DFT results

Q: What does GGA-PBEsol give for a neutral Mn vacancy in MnAu5Cu2 in Pbam (32-atom cell)?
A: The DOS within ~0.4 eV of E_F is 0.349 states/eV per atom, the spin polarization near the Fermi level is -17.69 %, the net μ_spin per cell is 12.55 μB and the largest single-site spin moment (m_max) is 3.947 μB.